Computed values

rutile TiO2 (P42/mnm), F on O's site next to F on O's site, charge 0, spin 1, about C2 symmetry, nucleus: Ti with 6 O at 2.00 to 2.03 Å, with the most spin, mean of 2 alike
functional: r²SCAN on HSE06 geometries
remark: not checked against measurements
e²qQ/h of ⁴⁷Ti: 18.1 MHz